Calculations on the band of the bend of OH bonded to Si (mixed with the bend of OH bonded to Ru and Si; the lower in wavenumber of 2 such; one mode per cell) at the reacting site before the step O-H* + O-Ru(EtCp)* → (O)2Ru* + EtCpH (earlier: Ru(EtCp)(dmpd) binds at O-H and loses dmpd as Hdmpd; dmpd = 2,4-dimethylpentadienyl) on amorphous SiO2 with 4.1 OH per nm² (1.5 nm² cell) with PBEsol (remark: such values missed their lab check in r2SCAN+rVV10; one small patch, and a learned potential made the glass) yield a harmonic frequency ω of 958 1/cm.